r2SCAN meta-GGA run on V2ScK3O8 [#164] finished: net moment = 0.0 μB/atom
rigid-ion Morse (force field) run on Sr2TiSnO6 [I4/m], +1.6% uniaxial strain along [100], other dimensions held (remark: doubtful: this method may have relaxed the cell to another structure than the given one) finished: lowest optical phonon at the zone centre (negative if imaginary) = 35.16 cm⁻¹
DFT-LDA run on ScSbSe3 [#160] finished: mean electron mass = 0.67 m_e
r2SCAN meta-GGA run on SnSi5C4Ge2 [#156], +1% biaxial strain in the (10-10) plane finished: density of states within about 0.4 eV of the Fermi level = 0.132 states/eV per atom, energy relative to the unstrained cell = 2.553 meV/atom, mean in-plane stress, positive in tension = 3.007 GPa